{"formula": "tetragonal Zr4RhFe", "sg": "I422", "xc": "PET-OMat-S (machine-learned potential)", "bulk modulus B0 [GPa]": 115}
{"formula": "tetragonal WOs2Ni", "sg": "P4/mmm", "case": "using the WFe2Ni cell parameters", "xc": "DFT (LDA)", "magnetic moment per atom [μB/atom]": 0.00}
{"formula": "tetragonal La2Cu3ZnSn4", "sg": "P-4m2", "case": "ε_biax = +0.75% in the (001) plane", "xc": "mBEEF", "N(E) within ~0.2 eV of EF [states/eV per atom]": 0.283}
{"formula": "hexagonal Mn3Ge", "sg": "P63/mmc", "case": "P = 8 GPa", "xc": "DFT-PBEsol", "cell volume per atom [Å³/atom]": 11.1}
{"formula": "orthorhombic Fe3CoPtNi7", "sg": "Pmm2", "xc": "EAM (force field)", "remark": "without LO-TO splitting", "highest phonon wavenumber at q = 0 (without LO–TO splitting) [cm^-1]": 305}
{"formula": "Sc2BiSbO6", "sg": "R3", "xc": "SCAN", "calculated Eg^dir [eV]": 3.492}
{"formula": "HfMnIr", "sg": "Imma", "xc": "DFT-r2SCAN", "remark": "doubtful: it includes the strain energy of another functional's geometry", "E_f [eV atom⁻¹]": -0.72}
{"formula": "tetragonal Cs2InH4F", "sg": "P4/mmm", "xc": "DFT-PBEsol", "E_f [eV atom⁻¹]": -0.62}